Computed values

Q: What does r2SCAN meta-GGA give for a rhombohedral Ba3Au2(10-11) slab [R-3, no. 148]?
A: The adsorption energy of whole N2 in r2SCAN is -1.23 eV.